Simulation summary

formula, symmetry, case, theory, remark, result
Hf4CN3, "Cmmm, no. 65", "titanium replacing hafnium (Ti_{Hf}) (next to 2 C and 4 N), site fraction 1/16", DFT (PBEsol), -, DOS near E_F (about ±0.4 eV) 0.263 states/eV per atom
FeInO3, "P63/mmc, no. 194", "neutral iron-on-indium antisite defect (Fe_{In}), 30-atom supercell", DFT (LDA), -, DOS near E_F (about ±0.4 eV) 0.600 states/eV per atom; spin polarization around the Fermi energy -70.64 %; total spin magnetic moment of the cell 16.41 Bohr magnetons; largest on-site spin moment 2.277 Bohr magnetons
Si5C4Ge, Cm, "Bi substituting for Si (site 2 of 5), 1 in 15", rev-vdW-DF2, -, DOS near E_F (about ±0.4 eV) 0.147 states/eV per atom
ZrCu5, F-43m, "neutral Cu vacancy (16-fold site), 24-atom cell", DFT (LDA), -, DOS near E_F (about ±0.4 eV) 0.493 states/eV per atom
B2 AlCo, Pm-3m, -, DFT (LDA), -, DOS near E_F (about ±0.4 eV) 0.506 states/eV per atom
SnHfS4, -, "chlorine replacing sulfur (Cl_{S}) (next to 2 Hf and 1 Sn) in a sheet, with 12.5% chlorine", WC, -, DOS near E_F (about ±0.4 eV) 0.159 states/eV per atom
Pt2LaSi, "R-3m, no. 166", "neutral vacant silicon site (Va_{Si}), 32-atom supercell", DFT (PBEsol), -, DOS near E_F (about ±0.4 eV) 0.509 states/eV per atom
NbTa4C5, "C2/m, no. 12", "titanium replacing tantalum (Ti_{Ta}) (site 2 of 2), site fraction 1/12", WC, -, DOS near E_F (about ±0.4 eV) 0.322 states/eV per atom
C15 Ru2La, "Fd-3m, no. 227", -, DFT (PBE), -, DOS near E_F (about ±0.4 eV) 1.444 states/eV per atom
Al4CuMgO8, "F-43m, no. 216", "neutral vacant aluminum site (Va_{Al}), 28-atom supercell", DFT (PBEsol), doubtful, DOS near E_F (about ±0.4 eV) 0.391 states/eV per atom; spin polarization around the Fermi energy -18.28 %; total spin magnetic moment of the cell 3.235 Bohr magnetons
fcc Ag, -, "neutral single vacancy (Va_{Ag}), 27-atom supercell", DFT (r2SCAN), doubtful, DOS near E_F (about ±0.4 eV) 0.316 states/eV per atom
AuLi2P, "P63/mmc, no. 194", -, PW91, -, DOS near E_F (about ±0.4 eV) 0.081 states/eV per atom
CuZrTa, "I4mm, no. 107", "neutral zirconium-on-copper antisite defect (Zr_{Cu}), 27-atom supercell", DFT (r2SCAN), -, DOS near E_F (about ±0.4 eV) 0.865 states/eV per atom
Si7C6Ge, Cm, "Al substituting for Si (site 2 of 7), 14.3% Al", DFT (PBE), doubtful, DOS near E_F (about ±0.4 eV) 0.106 states/eV per atom
NbCr3Ta2C6, "Pmmm, no. 47", -, rSCAN, -, DOS near E_F (about ±0.4 eV) 0.422 states/eV per atom; spin polarization around the Fermi energy 12.28 %; largest on-site spin moment 2.337 Bohr magnetons
VWS4, "P-6m2, no. 187", "bromine replacing sulfur (Br_{S}) (next to 3 V), with 6.25% bromine", vdW-DF-C09, -, DOS near E_F (about ±0.4 eV) 0.311 states/eV per atom; total spin magnetic moment of the cell 0.001 Bohr magnetons; largest on-site spin moment 0.001 Bohr magnetons
Ti2WHf2C5, "R3m, no. 160", -, r2SCAN+rVV10, -, DOS near E_F (about ±0.4 eV) 0.211 states/eV per atom
Sn2InAu, "P4mm, no. 99", -, DFT (LDA), -, DOS near E_F (about ±0.4 eV) 0.457 states/eV per atom
η-Hf3N2, -, "niobium replacing hafnium (Nb_{Hf}) (3-fold site), site fraction 1/21", DFT (PBE), -, DOS near E_F (about ±0.4 eV) 0.353 states/eV per atom
Al4N3P, P3m1, "Ge substituting for P, 1 in 4", r2SCAN+SOC, -, DOS near E_F (about ±0.4 eV) 0.097 states/eV per atom
C15 Al2Ca, -, "neutral vacant aluminum site (Va_{Al}), 24-atom supercell", PBE+D3(BJ), -, DOS near E_F (about ±0.4 eV) 0.495 states/eV per atom
Rh, Fm-3m, "Pt substituting for Rh, 1 in 27", DFT (PBEsol), -, DOS near E_F (about ±0.4 eV) 1.359 states/eV per atom
Zr4HfN5, "C2/m, no. 12", "carbon replacing nitrogen (C_{N}) (site 1 of 3), site fraction 1/15", r2SCAN+rVV10, -, DOS near E_F (about ±0.4 eV) 0.301 states/eV per atom
NbC, P-6m2, -, DFT (PBE), -, DOS near E_F (about ±0.4 eV) 0.743 states/eV per atom
Pd3Pt3SiGe2, "P-6, no. 174", -, MS2, -, DOS near E_F (about ±0.4 eV) 0.195 states/eV per atom
WC-type TaN, -, "neutral interstitial hydrogen atom (H_{i}), 36-atom supercell", DFT (r2SCAN), -, DOS near E_F (about ±0.4 eV) 0.073 states/eV per atom
MoTi3Si4, "Pmmm, no. 47", "iron replacing molybdenum (Fe_{Mo}), -1.5% biaxial strain in the (010) plane (indexed on the ordered cell), 1 in 4", DFT (r2SCAN), -, DOS near E_F (about ±0.4 eV) 0.573 states/eV per atom; spin polarization around the Fermi energy 3.17 %; total spin magnetic moment of the cell 2.519 Bohr magnetons; largest on-site spin moment 2.401 Bohr magnetons
MAX-phase GaMo2C, -, with -0.75% equibiaxial strain parallel to (0001) in the ordered crystal's frame, DFT (PBE), -, DOS near E_F (about ±0.4 eV) 0.571 states/eV per atom
Sn4Cu3Au, "P-3m1, no. 164", "germanium replacing tin (Ge_{Sn}) (next to 3 Au and 3 Cu), with 6.25% germanium", DFT (r2SCAN), -, DOS near E_F (about ±0.4 eV) 0.298 states/eV per atom
SrBa3, "Fm-3m, no. 225", "neutral vacant barium site (Va_{Ba}) (next to 8 Ba), 32-atom supercell", DFT (PBEsol), -, DOS near E_F (about ±0.4 eV) 1.483 states/eV per atom
NbTa2TiC4, "R3m, no. 160", "neutral vacant tantalum site (Va_{Ta}) (site 2 of 2), 32-atom supercell", DFT (r2SCAN), -, DOS near E_F (about ±0.4 eV) 0.253 states/eV per atom
MoTaSe4, "P-6m2, no. 187", "chlorine replacing selenium (Cl_{Se}) (next to 3 Ta), site fraction 1/16", DFT (r2SCAN), -, DOS near E_F (about ±0.4 eV) 0.226 states/eV per atom